Simulation summary

Q: What does PET-MAD-S 1.6 (machine-learned potential) give for CuYTe2 (I-42d) (remark: without LO-TO splitting)?
A: The highest optical phonon frequency at Γ is 178 1/cm.

Q: What does HSE06 give for Mg2 Sr1 Zn2 (I4/mmm) (remark: doubtful: it includes the strain energy of another functional's geometry)?
A: The heat of formation is -0.1 eV per atom.